Calculated properties

PBE+SOC run on GeTe, 2D sheet, -1% biaxial strain in its plane finished: conduction band minimum below the vacuum level = 3.41 eV
PBEsol run on Hf₂ZrS₆, 2D sheet finished: conduction band minimum below the vacuum level = 5.28 eV
PBE run on Ge₂SSe, 2D sheet finished: conduction band minimum below the vacuum level = 3.24 eV
HSE06 run on WMoO6, sheet, -1.5% biaxial strain in its plane (remark: doubtful) finished: conduction band minimum below the vacuum level = 7.87 eV
PBE run on Sb₃In₂GaSe₆Te₃, 2D sheet (remark: doubtful) finished: conduction band minimum below the vacuum level = 3.99 eV
PBE+D3 run on GaSe, 2D sheet finished: conduction band minimum below the vacuum level = 3.57 eV
PBEsol run on SrBiTe2F, sheet finished: conduction band minimum below the vacuum level = 4.44 eV
HSE06@PBE run on GeSe, 2D sheet finished: conduction band minimum below the vacuum level = 3.15 eV